Simulation summary

Crystal & Symmetry & observed & Theory & Shear modulus [GPa] & Young's modulus [GPa] \\
\hline
2H-WTe₂ & - & WTe2 (Pmn21): Young's modulus 149.1 GPa (monolayer) & r2SCAN+D4 & 30 & 72 \\
Cd₆PdO₈ & Fm3̄m, #225 & - & r²SCAN & 50 & 132 \\
AlS & R3m, #160 & - & r2SCAN+rVV10 & 22 & 54 \\
Mn₅Ga₂Si & Cmcm, #63 & - & r²SCAN & 70 & 169 \\